Computed values

transition-state theory on rev-vdW-DF2//r2SCAN+rVV10 gives tetrakis(dimethylamido)hafnium adsorbed on a full inhibitor layer of dichlorodimethylsilane (bound by SiMe2Cl2 + H* → SiC2H6Cl* + HCl; 2.8 per nm²), less one molecule per cell, on a-SiO2 with a surface OH coverage of 4.1 per nm² (1.45 nm² of surface per supercell) (remark: not checked against measurements; one patch of a glass that a learned potential made; the slab has a lower form; with estimated vibrations) a log10 of the rate constant of molecular desorption in s⁻¹ (150 °C) of 12.0.